formula & symmetry & method & efficiency of an ideal solar cell 0.5 μm thick by direct absorption [%] \\
\hline
C$_{18}$H$_9$N$_5$ & P-1 & r²SCAN+rVV10 shifted to the HSE06 gap & 8.6 \\
Cu2(HF)2(HF2)F2 & C2/c & r²SCAN shifted to the HSE06 gap & 6.6 \\
Cl$_6$FrPu$_2$ & C2/m & r²SCAN+rVV10 shifted to the HSE06 gap & 15.3 \\
F$_6$NpV & Fm-3m & r²SCAN+U shifted to the HSE06 gap & 11.2 \\
Co$_2$F$_6$Rb & C2/m & r²SCAN+U shifted to the HSE06 gap & 5.0 \\